Computed values

r2SCAN+rVV10 run on adsorption of SiCl4 on fluorinated wurtzite ZnO(0001) carrying 5.6 bridging F per square nanometre, molecularly adsorbed at 0.92 per nm² (remark: the slab has an unscreened polarization field; at best metastable, as a reacted form is lower in r2SCAN+rVV10; a bond of the surface opens) finished: closest bonding distance of adsorbate Cl to surface Zn = 2.44 Å, closest bonding distance of adsorbate Si to surface F = 1.63 Å, maximum change in Si–Cl bond length upon adsorption = 0.240 Å
r2SCAN+rVV10 run on TiCl4 adsorbed on bare zinc-blende ZnS(110), molecularly adsorbed at 0.82 per nm² finished: closest bonding distance of adsorbate Cl to surface Zn = 2.48 Å, closest bonding distance of adsorbate Ti to surface S = 2.43 Å, maximum change in Ti–Cl bond length upon adsorption = 0.229 Å